compound	case	method	remark	result
amorphous SiO2 terminated with free OH groups at 1.4 per nm²	etch step (*O)SiF3 + HF(g) → *OH + SiF4(g) (HF breaking the last Si-O back bond; once the site has reacted with 2 HF), Si site with initial Si-F bond lengths of 1.56, 1.57 and 1.58 Å and Si-O of 1.59 Å, cleavage of the 1.59 Å bond, 1.45 nm² surface cell	HSE06-D3(BJ)//r2SCAN+rVV10 with a ωB97M-V cluster correction	not checked against measurements; one patch of a glass that a learned potential made; one site of one small amorphous model; the surface is metastable, as it has a lower form	pre-reaction adsorption energy (negative = favorable) -0.53 eV; ΣE(isolated products) − ΣE(isolated reactants) 0.08 eV; final-state energy relative to the separated reactants (products still adsorbed) -0.20 eV; desorption energy E_des of the volatile product 0.28 eV
pseudomorphic Ni on graphene	film thickness 1 ML	r2SCAN+rVV10	-	electronic work function (EWF) 4.63 eV; nearest-neighbor distance from the first layer to substrate C 3.25 angstrom; Bader charge per atom in the first layer 0.01 e; absolute value of the Hirshfeld-projected spin moment per atom, top layer 0.94 Bohr magnetons; εd − EF (top layer) -1.83 eV
amorphous InGaZnO4 of low density (4.75 g/cm³)	O atom (bonded to 2 In and 1 Zn at 1.90 to 2.11 Å), defect-free, quenched sample 1	HSE06 on r2SCAN geometries	such values missed their lab check; a learned potential made the glass	¹⁷O QCC (C_Q) 5.61 MHz
hydroxylated w-ZnO(0001) with a bridging OH coverage of 5.6 nm⁻²	C atom (in C2H6Ga; bonded to 3 H and Ga; one of 2 alike) of reacted GaMe3 (split into C2H6Ga (on O) and CH3 (on Zn)), θ = 0.92 nm⁻²	HSE06 ΔSCF on r2SCAN+rVV10 geometries	its lab check passed, but had no case like this; the slab has an unscreened polarization field; the slab's own field lowers the top's lines by roughly 0.2 eV against the substrate's; other products may be lower	binding energy Eb of the carbon 1s level with respect to the vacuum level of the surface without adsorbates (calibrated to one measured line) 287.28 eV
amorphous Al2O3 with 7.2 OH per nm²	benzoic acid adsorbed, 1.11 nm² cell	r2SCAN+rVV10	includes a surface proton's move; one patch of a glass that a learned potential made; the slab has a lower form	minimum O(molecule)–Al(surface) distance 1.89 angstrom; minimum H(molecule)–O(surface) distance 1.37 angstrom; maximum adsorption-induced O–H bond stretching in the molecule 14 %; total Bader charge of the adsorbed molecule -0.08 e
methyl-terminated OSG (SiCOH) with Me/Si ≈ 0.67 (Si27C18O45H54 cell)	reaction Si-CH3 + H2O → Si-OH + CH4 of one molecule with one Si-CH3 bond, mean from a sample of 3 typical bonds	r2SCAN on r2SCAN+rVV10 geometries	barely checked against measurements; the glass is a bond-switching model; probably about 0.2 eV too low, to judge by coupled cluster on molecules	reaction barrier measured from the free molecule and the empty glass 1.91 eV; barrier to reaction from the molecule's energetically most favourable state beside the bond 2.18 eV
clean Mo(110)	reaction MoO2Cl2 → MoOCl2* + O* at a full inhibitor layer of aniline (bound by aniline → C6H6N* + ½ H2; 2.6 per nm²), lateral cell area: 1.54 nm²	optB88-vdW//r2SCAN+rVV10	not checked against measurements; the inhibitors move aside, over an unknown barrier	apparent barrier (transition state vs. separated reactants) -0.57 eV; ΔETS, inhibited minus uninhibited surface, each at its best site 4.06 eV; final-state energy with products adsorbed, relative to reactants at infinite separation -0.68 eV
CH3CH(CH3)NCH* → CH3C(CH3)NCH* + H* on Ni/Si-terminated NiSi(111)	-	harmonic transition-state theory on r2SCAN+rVV10//rev-vdW-DF2	the same calculation in rev-vdW-DF2 missed its lab check on barriers	log10 k_fwd (s⁻¹) at 200 °C 2.6; log10 k_fwd (s⁻¹) at 300 °C 4.3; log10 k_fwd (s⁻¹) at 400 °C 5.5; log10(k_rev/s⁻¹) at 300 °C, per site at unit coverages 1.6